First-principles data

Q: What does r2SCAN meta-GGA give for Mn3Be2Ge3 [Cmcm]?
A: The maximum magnetic moment on an individual atom is 3.63 Bohr magnetons, the μ_0M_s is 0.00 T, the spin polarization ratio at the Fermi energy (absolute value) is 0.00 % and the E(lowest non-FM order) − E(FM) is -69.6 meV per magnetic atom.

Task: estimate the r²SCAN+U result for Na3CaFe2P3O12 [C2/m].
Answer: maximum magnetic moment on an individual atom 3.47 Bohr magnetons, μ_0M_s 0.00 T and E(lowest non-FM order) − E(FM) -2 meV per magnetic atom

Q: What does r²SCAN+rVV10 give for NiNb8PTe8 [C2/m] (remark: the magnetic order is undecided)?
A: The maximum magnetic moment on an individual atom is 0.13 Bohr magnetons, the μ_0M_s is 0.04 T, the spin polarization ratio at the Fermi energy (absolute value) is 2 % and the E(lowest non-FM order) − E(FM) is 0.0 meV per magnetic atom.

Q: What does r2SCAN meta-GGA give for Al9Mn6Si [P4/mmm]?
A: The maximum magnetic moment on an individual atom is 3.18 Bohr magnetons, the μ_0M_s is 0.58 T, the spin polarization ratio at the Fermi energy (absolute value) is 24 % and the E(lowest non-FM order) − E(FM) is -5.8 meV per magnetic atom.